| Formula | Case | Functional | Remark | Ru 3d5/2 BE (vs. E$_{F}$, one-point calibration to experiment) [eV] |
|---|---|---|---|---|
| bare RuAl(110) | surface Ru atom (bonded to 6 Al and 4 Ru, and to Cl and W of the adsorbate; 0.2 Å above the adsorbate-free surface's top heavy atom; one of 2 alike) beside reacted WOCl4 (split into Cl3OW (on Al and Ru) and Cl (on Al and Ru)), coverage 1.00 per nm² | RPBE ΔSCF on r²SCAN+rVV10 geometries | its lab check passed, but had no case like this; its calibration, in a metal, may not carry over; other products may be lower | 279.18 |